Calculations on HfCoGa2 (space group Cmcm) (+2% biaxial strain in the (100) plane, other dimensions held) with vdW-DF yield an average DOS within approximately ±0.2 eV of the Fermi level of 0.450 states/eV per atom. With HSE12s, we obtain for KBa2O6I (space group R-3, No. 148) (remark: doubtful: the cell's symmetry or starting geometry may have kept it from a lower structure) a theoretical smallest direct gap of 5.555 eV.